DFT results

PBEsol run on monoclinic Ti₂PdNiSi₄ [Pm, monoclinic], under uniaxial strain of +1.2% in the [001] direction finished: volume per atom = 13.9 Å3/atom
PBEsol+D3(BJ) run on hexagonal Ga₄N₃P [P6̄m2, hexagonal] (remark: doubtful: it relaxed to a cell whose proportions differ from the given one's by over 8%) finished: volume per atom = 16.8 Å3/atom